[rigid-ion Morse (force field)] O8 Si1 Sn3 (No. 65), biaxial ε∥ = +3%, (100) plane: energy relative to the unstrained structure = 27.16 meV/atom, mean biaxial stress (tension positive) = 12.48 GPa
[PET-OMat-S (machine-learned potential)] Ag5 Au1 In2 (No. 21), uniaxial [010] strain of -0.8%: energy relative to the unstrained structure = 0.129 meV/atom, uniaxial stress (tension positive) = -0.174 GPa
[MACE-MPA-0 (machine-learned potential)] Ru2 Ti1 W1 (No. 123), biaxial ε∥ = -3%, (001) plane: energy relative to the unstrained structure = 34.94 meV/atom, mean biaxial stress (tension positive) = -13.21 GPa
[SevenNet-l3i5 (machine-learned potential)] 2H-AlN, biaxial ε∥ = -2.4%, (0001) plane: energy relative to the unstrained structure = 17.97 meV/atom, mean biaxial stress (tension positive) = -11.78 GPa
[SevenNet-l3i5 (machine-learned potential)] TaNbAsP (Cm), -1.2% uniaxial strain along [010]: energy relative to the unstrained structure = 1.493 meV/atom, uniaxial stress (tension positive) = -2.337 GPa
[GGA-PBEsol] antiperovskite Ca3SnO (Pm-3m), +1.2% shear strain between [001] and [110]: energy relative to the unstrained structure = 0.533 meV/atom, shear stress component = 0.651 GPa
[GGA-PBEsol] As5 Ga2 In3 (No. 160), +1.6% (11-20) biaxial strain, out-of-plane dimension fixed: energy relative to the unstrained structure = 5.474 meV/atom, mean biaxial stress (tension positive) = 2.113 GPa
[GGA-PBEsol] Hf3 O8 Si1 (No. 71), uniaxial [010] strain of +0.8%: energy relative to the unstrained structure = 0.901 meV/atom, uniaxial stress (tension positive) = 3.456 GPa